Calculated properties

At the r²SCAN level, Ce3ReN6 in Cmc21 shows a cell volume per atom of 15 Å³ per atom.
According to r²SCAN, La₂Ag₄Al₅ in Immm, No. 71 has a cell volume per atom of 21 Å³ per atom.